DFT results

Calculations on a (101) slab of ThCr2Si2-type BaNi2As2 (11.6 Å thick layer) with PBE yield a near-Fermi-level density of states (DOS, window half-width ≈ 0.2 eV) of 0.692 states/eV per atom.

With PBEsol, we obtain for a (010) slab of CsBaI3 (#62) (10.5 Å thick layer) an E_vac − E_CBM of 2.17 eV.

With PBEsol, we obtain for Sb on the Mo site (Sb_{Mo}) in VMoN2 (#187) (1 out of 8) (remark: doubtful: the average over energy may be far from the value at the Fermi level itself, and can even change the other way) a near-Fermi-level density of states (DOS, window half-width ≈ 0.4 eV) of 0.507 states/eV per atom.

Calculations on the (11-20) surface of ScGaN2 (P3m1) (5.1 Å film) with PET-OMat-S (machine-learned potential) yield a surface energy of 1.42 J/m^2.

Calculations on a (001) slab of C49 zirconium disilicide (7.4 Å thick layer) with LDA yield an E_vac − E_F of 4.52 eV. Experimentally, ZrSi2 (Cmcm) has a work function of 3.9 eV.

Calculations on a neutral missing O atom (v_{O}) (site 1 of 5) in lanthanum metaphosphate (#20) (supercell size: 26 atoms) with r2SCAN yield an average outward relaxation of the first-neighbor shell around the defect of -0.327 Å and a largest host-atom relaxation distance of 0.573 Å.

Calculations on O on the N site (O_{N}) (next to 1 Al and 3 In) in InAl2N3 (#186) (1 out of 18) with PBE (remark: doubtful) yield a total spin moment m_s of the cell of 0.440 μB and a max. atomic spin moment m_s of 0.059 μB.

Calculations on a (100) slab of layered perovskite LiLaTiO4 (7.5 Å thick layer) with HSE06+D3(BJ)-ATM yield a calculated E_g of 4.52 eV.